Relaxed structures from a DFT study of Se on N's site at the threading mixed (a+c) dislocation in GaN (P63mc)

They can include metastable forms and reference structures, such as a clean host or a free molecule. Learned potentials proposed many of the starting structures, and made any amorphous part.

The defect in the dipole's cell (Ga336N335Se, charge +1), relaxed in r2SCAN:
672
Lattice="19.2073 -19.3712 2.4399 18.9034 19.3712 -3.2153 0 0 10.3674" pbc="T T T"
N 21.717 9.213 -1.771
N 16.975 11.987 -1.841
N 23.349 11.992 -1.787
N 15.585 14.841 -1.753
N 20.188 11.979 -1.743
N 18.794 14.759 -1.633
N 21.956 14.759 -1.623
Ga 28.04 7.45 -1.512
Ga 13.702 10.104 -1.544
Ga 26.454 10.162 -1.373
N 20.661 17.539 -1.412
N 17.495 17.583 -1.408
Ga 16.909 10.104 -1.26
Ga 15.377 12.935 -1.277
Ga 24.913 7.426 -1.203
Ga 23.308 10.157 -1.176
Ga 24.951 12.915 -1.181
Ga 26.613 4.723 -1.132
Ga 18.552 7.343 -1.136
Ga 21.759 7.387 -1.084
Ga 20.128 10.126 -1.139
Ga 18.605 12.891 -1.104
Ga 21.795 12.904 -1.077
Ga 17.267 15.708 -0.963
Ga 20.33 4.611 -0.915
Ga 23.501 4.654 -0.942
Ga 20.415 15.676 -0.916
Ga 28.582 2.102 -0.797
Ga 25.43 1.937 -0.705
Ga 19.129 18.465 -0.688
Ga 35.357 0.995 -0.607
Ga 32.207 1.263 -0.594
Ga 19.129 1.823 -0.629
Ga 22.282 1.871 -0.641
Ga 30.287 -0.492 -0.48
Ga 27.267 -0.736 -0.364
N 32.565 4.78 -0.379
Ga 24.169 -0.875 -0.342
N 7.085 4.641 -0.278
Ga 12.849 0.536 -0.127
Ga 34.17 3.79 -0.109
N 10.357 4.573 -0.109
N 8.861 7.392 -0.064
Ga 9.888 0.84 0.034
Ga 6.744 0.913 0.045
Ga 29.039 -3.312 0.14
Ga 3.585 0.924 0.062
N 10.521 10.201 0.096
Se 31.338 -4.235 0.183
N 12.12 7.316 0.224
Ga 16.776 -3.801 0.308
Ga 5.45 3.697 0.268
Ga 8.658 3.662 0.335
N 29.549 4.804 0.26
N 13.721 4.402 0.406
N 27.978 7.472 0.427
N 13.743 10.136 0.431
Ga 7.207 6.466 0.454
Ga 11.93 3.569 0.56
Ga 10.426 6.406 0.643
N 15.336 7.266 0.597
N 26.407 10.184 0.571
N 12.199 -4.775 0.72
Ga 31.183 4.092 0.708
N 24.89 7.42 0.742
N 16.928 10.111 0.707
N 15.407 12.956 0.691
Ga 15.39 -6.59 0.825
Ga 31.276 -6.553 0.81
N 26.587 4.695 0.81
N 18.568 7.325 0.827
N 20.123 10.132 0.818
N 23.283 10.167 0.774
N 24.903 12.947 0.767
N 10.642 -7.44 0.879
N 17.127 4.498 0.926
Ga 29.604 6.611 0.878
N 21.759 7.375 0.87
Ga 12.08 9.188 0.874
N 18.596 12.915 0.856
N 21.765 12.929 0.876
N 20.356 4.58 1.045
N 23.513 4.628 1.008
Ga 13.675 6.277 1.023
N 17.215 15.735 0.994
N 20.368 15.71 1.038
N 33.554 -1.586 1.057
Ga 28.019 9.276 1.057
Ga 13.762 11.971 1.112
N 7.556 -7.389 1.235
Ga 13.839 -4.064 1.179
N 28.639 2.019 1.152
Ga 15.298 9.141 1.205
Ga 12.274 -6.586 1.329
N 9.231 -4.668 1.266
N 35.388 1.063 1.35
N 32.249 1.338 1.343
N 16.004 1.636 1.348
N 19.157 1.779 1.329
N 22.315 1.837 1.316
N 25.47 1.893 1.253
Ga 26.5 6.538 1.31
Ga 24.883 9.25 1.341
N 19.079 18.502 1.265
Ga 33.442 -3.418 1.449
N 30.283 -0.511 1.438
Ga 28.187 3.848 1.401
Ga 16.959 6.387 1.409
Ga 18.526 9.187 1.415
Ga 16.973 11.958 1.378
Ga 23.355 11.989 1.447
Ga 10.692 -9.241 1.495
N 6.177 -4.609 1.5
Ga 23.37 6.482 1.518
Ga 21.726 9.222 1.46
Ga 20.183 11.968 1.484
Ga 15.6 14.769 1.474
N 11.205 -1.987 1.561
N 21.054 -0.963 1.648
N 24.201 -0.914 1.611
N 27.307 -0.795 1.582
Ga 15.6 3.506 1.584
Ga 20.193 6.446 1.551
Ga 18.774 14.74 1.594
Ga 21.941 14.744 1.609
N 8.069 -1.849 1.686
N 14.757 -1.366 1.698
N 17.887 -1.058 1.714
Ga 18.806 3.648 1.742
Ga 25.124 3.747 1.677
Ga 9.168 -6.505 1.778
Ga 10.834 -3.824 1.847
N 4.916 -1.831 1.768
Ga 35.211 -0.8 1.782
N 12.83 0.568 1.802
Ga 21.989 3.7 1.764
N 34.143 3.871 1.824
Ga 17.481 17.549 1.82
Ga 20.639 17.518 1.817
N 22.974 -3.708 1.92
N 26.12 -3.663 1.935
Ga 32.102 -0.568 1.907
N 19.843 -3.751 2.005
N 29.174 -3.42 2.011
N 3.61 0.947 2.016
N 6.768 0.942 1.999
N 9.903 0.884 1.985
Ga 23.948 0.96 2.032
Ga 27.125 1.075 1.98
Ga 30.362 1.509 2.031
N 23.077 -14.723 2.127
N 24.794 -6.461 2.15
Ga 7.78 -3.708 2.137
Ga 17.66 0.828 2.098
Ga 20.791 0.912 2.069
Ga 33.861 2.021 2.142
N 19.908 -14.718 2.197
N 24.828 -11.969 2.249
N 21.606 -6.49 2.174
N 16.754 -3.885 2.244
Ga 14.651 0.574 2.246
N 5.475 3.722 2.225
N 21.63 -11.981 2.268
N 23.262 -9.229 2.251
N 26.481 -9.199 2.31
N 28.041 -6.388 2.301
Ga 4.659 -3.69 2.264
Ga 25.836 -1.776 2.343
Ga 28.972 -1.59 2.345
N 8.691 3.7 2.297
N 16.785 -14.657 2.391
N 18.473 -11.97 2.431
N 20.086 -9.251 2.352
N 18.461 -6.542 2.362
Ga 19.533 -1.885 2.428
Ga 22.682 -1.836 2.364
Ga 12.88 -1.406 2.404
Ga 9.715 -1.003 2.386
N 7.229 6.485 2.413
Ga 19.629 -18.442 2.543
Ga 16.38 -2.039 2.526
Ga 3.377 -0.918 2.502
Ga 6.539 -0.928 2.457
N 11.966 3.598 2.52
N 31.059 3.75 2.521
N 16.931 -9.26 2.613
Ga 24.593 -4.585 2.64
N 10.463 6.429 2.609
Ga 21.485 -15.678 2.732
N 15.332 -11.939 2.75
Ga 21.451 -4.626 2.673
Ga 27.813 -4.47 2.74
Ga 11.568 1.699 2.716
Ga 8.394 1.818 2.729
Ga 2.067 1.855 2.746
Ga 5.227 1.854 2.719
Ga 18.346 -15.665 2.848
Ga 23.217 -7.376 2.828
N 15.332 -6.562 2.763
N 31.391 -6.381 2.763
Ga 18.367 -4.688 2.847
N 29.543 6.538 2.816
N 12.116 9.193 2.846
Ga 20.063 -12.915 2.943
Ga 23.223 -12.906 2.853
Ga 21.689 -10.155 2.932
Ga 24.865 -10.127 2.904
Ga 20.074 -7.414 2.94
Ga 26.42 -7.327 2.877
Ga 7.103 4.612 2.944
Ga 32.668 4.682 2.87
Ga 28.072 -10.122 3.034
N 13.783 -9.242 3.006
N 13.719 -3.777 2.996
N 13.735 6.294 3
N 27.97 9.242 2.997
Ga 18.546 -10.164 3.114
Ga 10.362 4.528 3.104
N 13.741 12.045 3.071
Ga 16.937 -12.883 3.179
N 12.201 -11.896 3.196
Ga 16.958 -7.444 3.227
Ga 29.641 -7.288 3.154
Ga 8.844 7.368 3.153
N 15.316 9.161 3.176
N 12.211 -6.528 3.268
Ga 15.307 -4.724 3.321
N 33.26 -3.536 3.342
N 28.093 3.743 3.342
N 26.446 6.488 3.254
N 24.855 9.231 3.287
Ga 10.47 10.163 3.312
N 16.974 11.987 3.344
Ga 15.408 -10.145 3.443
N 10.635 -9.208 3.436
N 16.981 6.375 3.374
Ga 12.079 7.287 3.434
N 18.533 9.19 3.376
N 21.717 9.212 3.413
N 20.188 11.979 3.441
N 23.349 11.992 3.396
N 15.597 14.821 3.423
Ga 31.677 -4.619 3.538
N 15.536 3.519 3.522
Ga 29.693 4.747 3.505
N 20.181 6.425 3.507
N 23.338 6.449 3.468
Ga 13.828 -12.801 3.592
N 25.065 3.686 3.623
Ga 13.754 4.41 3.641
N 18.789 14.76 3.554
N 21.955 14.759 3.562
Ga 13.835 -7.447 3.664
N 9.107 -6.463 3.721
N 35.158 -0.799 3.73
N 18.764 3.62 3.699
N 21.942 3.657 3.718
Ga 28.04 7.45 3.672
Ga 13.685 10.136 3.653
N 10.736 -3.738 3.782
N 32.097 -0.578 3.84
Ga 15.299 7.275 3.81
Ga 26.454 10.162 3.811
N 20.66 17.538 3.773
N 17.493 17.577 3.779
Ga 12.264 -10.107 3.865
N 27.083 0.988 3.942
Ga 16.907 10.105 3.925
Ga 15.367 12.926 3.913
Ga 12.348 -4.73 3.967
N 17.614 0.788 4.047
N 20.743 0.862 4.022
N 23.898 0.903 3.988
N 30.301 1.357 3.972
Ga 18.552 7.343 4.049
Ga 24.913 7.425 3.981
Ga 20.127 10.126 4.046
Ga 23.307 10.156 4.008
Ga 24.95 12.914 4.003
Ga 10.709 -7.418 4.124
N 7.711 -3.657 4.082
N 33.854 2.09 4.092
Ga 17.081 4.549 4.14
Ga 26.616 4.719 4.053
Ga 21.76 7.385 4.101
Ga 18.603 12.89 4.081
Ga 21.795 12.904 4.107
N 4.602 -3.649 4.214
N 14.614 0.548 4.178
Ga 23.505 4.65 4.242
Ga 17.26 15.705 4.241
N 22.646 -1.888 4.319
N 25.814 -1.837 4.302
N 28.972 -1.738 4.308
Ga 33.516 -1.673 4.277
N 12.824 -1.327 4.339
N 9.655 -0.949 4.345
Ga 20.332 4.611 4.27
Ga 20.412 15.675 4.27
N 19.489 -1.939 4.382
N 6.479 -0.88 4.412
Ga 28.593 2.093 4.39
N 19.652 -18.412 4.498
Ga 7.583 -7.387 4.476
Ga 9.262 -4.693 4.51
N 16.381 -2.117 4.476
N 3.322 -0.877 4.455
Ga 22.29 1.868 4.543
Ga 25.447 1.921 4.481
Ga 19.127 18.463 4.497
N 21.416 -4.666 4.624
N 24.602 -4.62 4.6
Ga 35.366 0.999 4.578
Ga 32.212 1.267 4.584
Ga 15.982 1.71 4.571
Ga 19.133 1.822 4.555
N 21.502 -15.655 4.685
Ga 6.172 -4.624 4.737
N 27.867 -4.549 4.721
Ga 30.32 -0.505 4.704
N 11.504 1.786 4.674
N 2.017 1.894 4.698
N 5.182 1.894 4.672
N 8.354 1.868 4.685
N 18.352 -15.629 4.796
N 23.232 -12.889 4.807
N 23.202 -7.39 4.783
N 26.428 -7.347 4.842
N 18.296 -4.745 4.791
Ga 11.153 -2.074 4.796
Ga 24.196 -0.882 4.839
Ga 27.335 -0.796 4.825
N 32.569 4.782 4.805
N 20.056 -12.897 4.892
N 21.676 -10.151 4.883
N 24.872 -10.124 4.862
N 20.032 -7.433 4.887
Ga 8.04 -1.883 4.913
Ga 14.73 -1.285 4.937
Ga 17.871 -0.997 4.937
Ga 21.039 -0.924 4.876
N 7.085 4.641 4.906
N 28.096 -10.125 4.998
Ga 4.891 -1.852 4.998
N 16.907 -12.86 5.12
N 18.511 -10.163 5.058
N 29.679 -7.325 5.107
Ga 22.975 -3.674 5.15
Ga 12.85 0.536 5.057
Ga 34.173 3.792 5.074
N 10.358 4.575 5.075
N 8.86 7.391 5.12
N 16.891 -7.475 5.169
Ga 19.839 -3.71 5.239
Ga 26.164 -3.622 5.163
Ga 9.889 0.841 5.217
Ga 3.588 0.924 5.246
Ga 6.745 0.914 5.229
Ga 18.124 -17.484 5.261
N 15.192 -4.816 5.257
N 31.236 -4.468 5.343
Ga 29.439 -3.545 5.307
N 10.515 10.198 5.284
Ga 19.963 -14.747 5.433
Ga 23.113 -14.748 5.357
N 15.352 -10.164 5.384
Ga 21.606 -6.463 5.406
Ga 24.778 -6.432 5.374
N 29.548 4.804 5.444
N 12.12 7.322 5.408
N 13.758 -12.849 5.532
Ga 21.66 -11.989 5.502
Ga 24.835 -11.978 5.476
Ga 23.266 -9.216 5.481
Ga 26.461 -9.195 5.532
Ga 27.993 -6.382 5.512
Ga 16.78 -3.801 5.491
Ga 5.451 3.697 5.451
Ga 8.659 3.663 5.518
Ga 16.861 -14.702 5.632
Ga 20.112 -9.239 5.589
N 13.76 -7.483 5.604
Ga 18.484 -6.512 5.602
N 13.721 4.405 5.59
Ga 7.207 6.465 5.637
N 27.977 7.472 5.611
N 13.72 10.183 5.622
Ga 18.524 -11.985 5.671
Ga 11.931 3.57 5.744
N 12.2 -10.139 5.804
Ga 10.427 6.408 5.826
N 15.329 7.28 5.781
N 26.406 10.184 5.755
Ga 16.978 -9.269 5.855
Ga 31.247 -6.385 5.892
N 12.199 -4.775 5.904
Ga 31.185 4.097 5.889
N 24.89 7.419 5.926
N 16.922 10.122 5.89
N 15.379 12.97 5.878
Ga 15.396 -11.974 5.991
Ga 15.391 -6.589 6.009
N 26.589 4.693 5.994
N 18.566 7.33 6.011
N 20.12 10.134 6.002
N 23.281 10.167 5.958
N 18.584 12.916 6.039
N 24.9 12.947 5.951
N 10.642 -7.44 6.063
N 17.125 4.503 6.11
Ga 29.603 6.611 6.062
N 21.759 7.375 6.054
Ga 12.079 9.196 6.056
N 21.76 12.929 6.06
Ga 13.84 -9.271 6.25
N 33.541 -1.589 6.22
N 20.357 4.581 6.229
N 23.516 4.625 6.192
Ga 13.675 6.282 6.206
Ga 28.019 9.276 6.241
N 17.166 15.729 6.19
N 20.351 15.708 6.223
N 28.65 2.013 6.34
Ga 13.69 12.063 6.265
Ga 12.27 -11.933 6.439
N 7.555 -7.389 6.419
N 9.231 -4.668 6.449
Ga 13.84 -4.065 6.362
N 25.482 1.882 6.438
Ga 15.285 9.165 6.381
N 19.068 18.499 6.449
Ga 12.274 -6.586 6.513
Ga 33.423 -3.441 6.545
N 35.387 1.053 6.535
N 32.254 1.334 6.526
N 16.006 1.637 6.531
N 19.159 1.78 6.513
N 22.321 1.836 6.5
Ga 26.5 6.536 6.494
Ga 24.882 9.25 6.525
N 30.308 -0.522 6.627
Ga 28.188 3.843 6.585
Ga 16.956 6.394 6.591
Ga 18.519 9.193 6.598
Ga 21.724 9.223 6.643
Ga 16.95 11.973 6.559
Ga 23.352 11.99 6.631
Ga 15.478 14.799 6.634
Ga 10.692 -9.241 6.679
N 6.176 -4.609 6.684
N 11.205 -1.987 6.745
Ga 20.191 6.448 6.734
Ga 23.37 6.481 6.701
Ga 20.174 11.972 6.667
N 21.063 -0.963 6.831
N 24.219 -0.919 6.794
N 27.346 -0.837 6.77
Ga 15.601 3.507 6.767
Ga 18.744 14.741 6.776
Ga 21.93 14.745 6.792
N 8.07 -1.85 6.87
N 14.76 -1.365 6.882
N 17.891 -1.057 6.897
Ga 18.806 3.65 6.925
Ga 21.991 3.7 6.947
Ga 25.128 3.741 6.858
Ga 9.168 -6.506 6.962
Ga 10.834 -3.824 7.031
N 4.916 -1.831 6.952
Ga 35.205 -0.812 6.97
N 12.831 0.568 6.985
N 34.144 3.869 7.007
Ga 17.462 17.546 7
Ga 20.631 17.517 7
N 23.003 -3.707 7.104
N 26.201 -3.662 7.123
Ga 32.118 -0.565 7.104
N 18.071 -17.447 7.213
N 19.854 -3.75 7.189
N 3.61 0.946 7.2
N 6.768 0.941 7.183
N 9.903 0.883 7.168
Ga 23.954 0.957 7.214
Ga 27.141 1.055 7.153
Ga 30.373 1.52 7.221
N 23.078 -14.722 7.311
N 24.803 -6.46 7.332
Ga 7.78 -3.708 7.321
N 29.47 -3.543 7.297
Ga 17.662 0.829 7.281
Ga 20.794 0.912 7.251
Ga 33.864 2.02 7.326
N 19.91 -14.716 7.381
N 24.828 -11.969 7.433
N 23.263 -9.226 7.435
N 21.611 -6.489 7.357
N 16.759 -3.884 7.427
Ga 4.658 -3.69 7.448
Ga 14.652 0.575 7.43
N 5.475 3.721 7.409
N 21.631 -11.979 7.452
N 20.087 -9.249 7.535
N 26.481 -9.199 7.494
N 18.464 -6.541 7.545
N 28.043 -6.405 7.478
Ga 22.691 -1.836 7.546
Ga 25.847 -1.778 7.531
Ga 29.013 -1.622 7.483
N 8.69 3.699 7.48
N 16.788 -14.656 7.575
N 18.474 -11.969 7.615
Ga 19.538 -1.884 7.61
Ga 12.881 -1.406 7.587
Ga 9.715 -1.003 7.57
Ga 6.539 -0.929 7.641
N 7.228 6.484 7.597
Ga 19.634 -18.44 7.727
Ga 16.383 -2.038 7.709
Ga 3.376 -0.918 7.687
N 11.966 3.597 7.704
N 31.059 3.746 7.701
N 16.931 -9.259 7.796
Ga 24.626 -4.584 7.814
N 10.462 6.426 7.792
Ga 21.486 -15.678 7.916
N 15.333 -11.938 7.933
N 15.333 -6.561 7.947
N 31.312 -6.304 7.853
Ga 21.466 -4.624 7.854
Ga 27.851 -4.504 7.899
Ga 11.568 1.698 7.9
Ga 8.394 1.817 7.913
Ga 2.067 1.854 7.93
Ga 5.227 1.853 7.902
Ga 18.348 -15.664 8.032
Ga 23.223 -12.906 8.037
Ga 23.222 -7.373 8.012
Ga 18.373 -4.687 8.03
N 29.544 6.538 7.999
N 12.116 9.184 8.03
Ga 20.064 -12.914 8.127
Ga 21.69 -10.153 8.116
Ga 24.865 -10.127 8.088
Ga 20.077 -7.412 8.123
Ga 26.422 -7.33 8.067
Ga 31.204 -4.348 8.098
Ga 7.103 4.61 8.128
Ga 32.668 4.679 8.053
Ga 28.071 -10.123 8.215
N 13.783 -9.242 8.189
N 13.721 -3.777 8.179
N 13.736 6.291 8.184
N 27.97 9.242 8.181
N 13.756 12.01 8.249
Ga 18.547 -10.162 8.297
Ga 29.656 -7.286 8.31
Ga 10.362 4.526 8.287
Ga 8.842 7.364 8.337
Ga 16.939 -12.882 8.363
N 12.201 -11.896 8.38
Ga 16.96 -7.442 8.41
N 33.163 -3.514 8.402
N 26.446 6.49 8.437
N 15.329 9.148 8.352
N 12.212 -6.528 8.452
Ga 15.309 -4.723 8.504
N 28.092 3.749 8.523
N 24.855 9.232 8.471
Ga 10.462 10.145 8.493
Ga 15.409 -10.144 8.627
N 10.635 -9.208 8.619
N 16.985 6.371 8.556
Ga 12.078 7.28 8.617
N 18.535 9.19 8.559
N 15.536 3.518 8.705
Ga 29.694 4.748 8.689
N 20.181 6.425 8.69
N 23.336 6.451 8.651
Ga 13.829 -12.799 8.776
Ga 13.836 -7.447 8.848
N 25.06 3.693 8.803
Ga 13.753 4.407 8.824
N 9.106 -6.463 8.905
N 35.133 -0.805 8.916
N 18.764 3.619 8.882
N 21.94 3.658 8.9
Ga 12.264 -10.107 9.048
N 10.736 -3.738 8.965
N 32.077 -0.582 9.042
Ga 15.304 7.267 8.991
N 27.059 1.014 9.11
Ga 12.349 -4.729 9.15
N 17.611 0.788 9.23
N 20.738 0.862 9.204
N 23.887 0.907 9.17
N 30.291 1.364 9.156
Ga 10.709 -7.417 9.308
N 7.709 -3.657 9.266
N 33.847 2.088 9.275
Ga 17.082 4.547 9.324
N 4.596 -3.649 9.398
N 28.882 -1.662 9.428
Ga 33.487 -1.708 9.446
N 14.612 0.548 9.362
N 22.628 -1.889 9.499
N 25.78 -1.831 9.485
N 12.823 -1.327 9.522
N 9.653 -0.949 9.529
N 19.481 -1.94 9.564
N 3.317 -0.878 9.639
N 6.476 -0.881 9.596
N 19.652 -18.413 9.682
Ga 7.582 -7.387 9.66
Ga 9.261 -4.693 9.694
N 16.377 -2.118 9.659
N 21.399 -4.671 9.804
N 24.556 -4.632 9.768
N 27.757 -4.558 9.845
Ga 15.98 1.711 9.755
N 21.502 -15.656 9.868
Ga 6.168 -4.623 9.92
N 11.503 1.786 9.857
N 2.014 1.892 9.882
N 5.181 1.893 9.856
N 8.353 1.868 9.868
N 18.351 -15.632 9.98
N 23.232 -12.89 9.99
N 24.872 -10.124 10.045
N 23.199 -7.394 9.966
N 26.432 -7.345 10.031
N 18.289 -4.747 9.973
Ga 11.152 -2.074 9.979
N 20.055 -12.899 10.076
N 21.674 -10.153 10.066
N 20.029 -7.435 10.07
Ga 8.038 -1.883 10.097
Ga 14.728 -1.286 10.12
Ga 17.866 -0.996 10.12
Ga 21.028 -0.923 10.06
N 18.51 -10.165 10.241
N 28.091 -10.13 10.18
Ga 4.887 -1.852 10.181
N 16.907 -12.861 10.304
N 29.691 -7.331 10.297
Ga 22.948 -3.675 10.333
Ga 26.078 -3.624 10.35
Ga 18.123 -17.488 10.445
N 16.889 -7.476 10.353
N 15.188 -4.817 10.44
Ga 19.829 -3.711 10.423
Ga 23.113 -14.749 10.541
Ga 19.962 -14.749 10.616
N 15.351 -10.166 10.567
Ga 21.603 -6.464 10.59
Ga 24.773 -6.435 10.56
N 13.758 -12.851 10.716
Ga 21.659 -11.99 10.686
Ga 24.835 -11.979 10.659
Ga 23.264 -9.219 10.665
Ga 26.46 -9.195 10.717
Ga 27.995 -6.367 10.706
Ga 16.861 -14.703 10.816
Ga 20.111 -9.241 10.773
N 13.759 -7.484 10.787
Ga 18.482 -6.513 10.786
Ga 18.524 -11.986 10.854
N 12.2 -10.14 10.987
Ga 16.977 -9.27 11.038
Ga 15.396 -11.976 11.175
Ga 13.84 -9.272 11.434
Ga 12.27 -11.933 11.623
N 18.065 -17.45 12.396
